SrAu2GeS2Se2 (space group P21212), P21212 order with 46% unlike pairs / DFT (PBEsol) (remark: doubtful: it relaxed to a cell whose proportions differ from the given one's by over 8%) / energy relative to the C2 order: -10.26 meV/atom